The Si<sub>Hf</sub>-Sc<sub>Hf</sub> complex in ferroelectric orthorhombic hafnium dioxide (charge -2, spin 1/2, about C1 symmetry, nucleus: O with 3 Hf at 2.08 to 2.14 Å, 2.65 Å from the atom with the most spin) was studied in DD-PBE0 on HSE06 geometries (remark: the electron may be partly the host's own), where its Fermi contact hyperfine coupling a<sub>iso</sub> of ¹⁷O equals -45.5 MHz, its ¹⁷O dipolar hyperfine coupling T (A∥ = a<sub>iso</sub> + 2T) equals -4.65 MHz, its ¹⁷O quadrupolar coupling constant C<sub>Q</sub> equals -1.32 MHz and its Voronoi atomic spin population ρ equals 0.050 electrons.

Within PBEsol on HSE06 geometries, the Zr<sub>Y</sub>-Ca<sub>Y</sub> complex in cubic yttrium(III) oxide (charge +1, spin 1/2, on the Y site with 6 O at a mean 2.28 Å and the Y site with 6 O at a mean 2.28 Å, about C1 symmetry, nucleus: O with 4 Y at 2.22 to 2.37 Å, 2.98 Å from the atom with the most spin) is found to have a Fermi contact hyperfine coupling a<sub>iso</sub> of ¹⁷O of -5.11 MHz, a ¹⁷O dipolar hyperfine coupling T (A∥ = a<sub>iso</sub> + 2T) of -11.6 MHz, a ¹⁷O quadrupolar coupling constant C<sub>Q</sub> of 1.22 MHz and a Voronoi atomic spin population ρ of 0.075 electrons.

Pt<sub>Zr</sub> in monoclinic zirconium oxide (charge -1, spin 1/2, about C1 symmetry, nucleus: O with 1 Pt at 1.99 Å and 2 Zr at 2.06 to 2.09 Å, 1.99 Å from the atom with the most spin) was studied in PBEsol on HSE06 geometries (remark: this charge is never the stable one), where its Fermi contact hyperfine coupling a<sub>iso</sub> of ¹⁷O equals -5.09 MHz, its ¹⁷O dipolar hyperfine coupling T (A∥ = a<sub>iso</sub> + 2T) equals -2.56 MHz, its ¹⁷O quadrupolar coupling constant C<sub>Q</sub> equals -5.87 MHz and its Voronoi atomic spin population ρ equals 0.014 electrons.

Rh<sub>Zn</sub> in zinc(II) oxide (charge 0, spin 3/2, about C3v symmetry, nucleus: O with 4 Zn at 1.97 to 1.99 Å, 3.21 Å from the atom with the most spin) was studied in DD-PBE0 on HSE06 geometries, where its Fermi contact hyperfine coupling a<sub>iso</sub> of ¹⁷O equals -1.82 MHz, its ¹⁷O dipolar hyperfine coupling T (A∥ = a<sub>iso</sub> + 2T) equals -0.57 MHz, its ¹⁷O quadrupolar coupling constant C<sub>Q</sub> equals 0.13 MHz and its Voronoi atomic spin population ρ equals 0.010 electrons.

Within HSE06, Co on Ti's site in anatase TiO2 in I41/amd (charge +2, spin 3/2, about C1 symmetry, nucleus: O with 1 Co at 1.83 Å and 2 Ti at 2.16 to 2.32 Å, 1.83 Å from the atom with the most spin) (remark: a lower, rearranged state exists) is found to have a Fermi contact hyperfine coupling a<sub>iso</sub> of ¹⁷O of -20.7 MHz, a ¹⁷O dipolar hyperfine coupling T (A∥ = a<sub>iso</sub> + 2T) of -43.0 MHz, a ¹⁷O quadrupolar coupling constant C<sub>Q</sub> of -12.5 MHz, an asymmetry parameter η of 0.80, a Voronoi atomic spin population ρ of 0.861 electrons and a s-orbital spin population in the atom's PAW sphere of 0.014 electrons.

Within r2SCAN on HSE06 geometries, La on Hf's site next to a vacancy of O in HfSiO4 in I41/amd (charge +2, spin 1/2, about C1 symmetry, nucleus: O with 1 Si at 1.65 Å and 2 Hf at 2.16 to 2.28 Å, 2.28 Å from the atom with the most spin) (remark: the defect's images may have set the spin's place; in a test radical the isotropic part was over 25% off the all-electron value) is found to have a Fermi contact hyperfine coupling a<sub>iso</sub> of ¹⁷O of -58.6 MHz and a ¹⁷O dipolar hyperfine coupling T (A∥ = a<sub>iso</sub> + 2T) of -49.2 MHz.

The Al<sub>Zr</sub>-Al<sub>Hf</sub> complex in ordered Hf<sub>0.5</sub>Zr<sub>0.5</sub>O<sub>2</sub> in Pc, No. 7 (polar orthorhombic phase, Hf and Zr in alternate (001) planes, charge -1, spin 1/2, about C1 symmetry, nucleus: O with 2 Hf at 2.00 to 2.19 Å and 1 Zr at 2.14 Å, 2.69 Å from the atom with the most spin) was studied in DD-PBE0 on HSE06 geometries (remark: this charge is never the stable one), where its Fermi contact hyperfine coupling a<sub>iso</sub> of ¹⁷O equals -9.37 MHz, its ¹⁷O dipolar hyperfine coupling T (A∥ = a<sub>iso</sub> + 2T) equals -9.28 MHz, its ¹⁷O quadrupolar coupling constant C<sub>Q</sub> equals 1.78 MHz and its Voronoi atomic spin population ρ equals 0.052 electrons.

Cu<sub>Ge</sub> in rutile germanium oxide in P4<sub>2</sub>/mnm, No. 136 (charge -2, spin 1/2, about C2h symmetry, nucleus: O with 2 Ge at 1.80 to 1.81 Å and 1 Cu at 2.00 Å, 2.0 Å from the atom with the most spin, mean of 2 alike) was studied in r2SCAN on HSE06 geometries (remark: in a test radical the isotropic part was over 25% off the all-electron value), where its Fermi contact hyperfine coupling a<sub>iso</sub> of ¹⁷O equals -35.7 MHz and its ¹⁷O dipolar hyperfine coupling T (A∥ = a<sub>iso</sub> + 2T) equals -8.03 MHz.

The Y<sub>Al</sub>-Si<sub>Al</sub> complex in sapphire (aluminium oxide) (charge 0, spin 1/2, about C3 symmetry, nucleus: O with 2 Al at 1.77 to 1.79 Å and 1 Y at 2.17 Å, 2.35 Å from the atom with the most spin, mean of 3 alike) was studied in r2SCAN on HSE06 geometries (remark: this charge is never the stable one; in a test radical the isotropic part was over 25% off the all-electron value), where its Fermi contact hyperfine coupling a<sub>iso</sub> of ¹⁷O equals -89.3 MHz and its ¹⁷O dipolar hyperfine coupling T (A∥ = a<sub>iso</sub> + 2T) equals -15.7 MHz.

Pb<sub>Si</sub> in α-quartz silicon dioxide (charge -1, spin 1/2, about C1 symmetry, nucleus: O with 1 Si at 1.59 Å and 1 Pb at 2.18 Å, 2.18 Å from the atom with the most spin) was studied in PBEsol on HSE06 geometries, where its Fermi contact hyperfine coupling a<sub>iso</sub> of ¹⁷O equals -93.6 MHz, its ¹⁷O dipolar hyperfine coupling T (A∥ = a<sub>iso</sub> + 2T) equals -38.2 MHz, its ¹⁷O quadrupolar coupling constant C<sub>Q</sub> equals 4.18 MHz and its Voronoi atomic spin population ρ equals 0.240 electrons.

Hg<sub>Ga</sub> in β-gallia (charge 0, spin 1/2, on the Ga site with 6 O at a mean 2.00 Å, about C1 symmetry, nucleus: O with 3 Ga at 1.87 to 2.10 Å and 1 Hg at 2.23 Å, 2.23 Å from the atom with the most spin) was studied in HSE06, where its Fermi contact hyperfine coupling a<sub>iso</sub> of ¹⁷O equals -40.5 MHz, its ¹⁷O dipolar hyperfine coupling T (A∥ = a<sub>iso</sub> + 2T) equals -24.4 MHz, its ¹⁷O quadrupolar coupling constant C<sub>Q</sub> equals -2.44 MHz, its asymmetry parameter η equals 0.69, its Voronoi atomic spin population ρ equals 0.141 electrons and its s-orbital spin population in the atom's PAW sphere equals 0.006 electrons.

Within PBEsol on HSE06 geometries, the Ti<sub>Mg</sub>-B<sub>Mg</sub> complex in magnesia (charge 0, spin 3/2, about C1 symmetry, nucleus: O with 4 Mg at 1.97 to 2.08 Å and 1 Ti at 2.08 Å, 2.08 Å from the atom with the most spin) (remark: a state with opposed spins is lower; the ground state is unsure) is found to have a Fermi contact hyperfine coupling a<sub>iso</sub> of ¹⁷O of -14.0 MHz, a ¹⁷O dipolar hyperfine coupling T (A∥ = a<sub>iso</sub> + 2T) of -2.89 MHz, a ¹⁷O quadrupolar coupling constant C<sub>Q</sub> of 2.09 MHz and a Voronoi atomic spin population ρ of 0.073 electrons.

Mn<sub>Ga</sub> in indium gallium zinc oxide in P2/m, No. 10 (Ga and Zn ordered in rows, charge -1, spin 5/2, about Cs symmetry, nucleus: O with 1 Mn at 2.08 Å and 3 In at 2.15 to 2.18 Å, 2.08 Å from the atom with the most spin) was studied in HSE06, where its Fermi contact hyperfine coupling a<sub>iso</sub> of ¹⁷O equals -7.97 MHz, its ¹⁷O dipolar hyperfine coupling T (A∥ = a<sub>iso</sub> + 2T) equals -0.79 MHz, its ¹⁷O quadrupolar coupling constant C<sub>Q</sub> equals 1.23 MHz, its asymmetry parameter η equals 0.25, its Voronoi atomic spin population ρ equals 0.059 electrons and its s-orbital spin population in the atom's PAW sphere equals 0.004 electrons.

Within DD-PBE0 on HSE06 geometries, the Zr<sub>In</sub>-Zn<sub>In</sub> complex in bixbyite indium sesquioxide in Ia-3, No. 206 (charge +1, spin 1/2, on the In site with 6 O at a mean 2.19 Å and the In site with 6 O at a mean 2.19 Å, about C1 symmetry, nucleus: O with 1 Zn at 2.05 Å and 3 In at 2.19 to 2.24 Å, 2.86 Å from the atom with the most spin) is found to have a Fermi contact hyperfine coupling a<sub>iso</sub> of ¹⁷O of -3.87 MHz, a ¹⁷O dipolar hyperfine coupling T (A∥ = a<sub>iso</sub> + 2T) of -7.59 MHz, a ¹⁷O quadrupolar coupling constant C<sub>Q</sub> of -1.34 MHz and a Voronoi atomic spin population ρ of 0.042 electrons.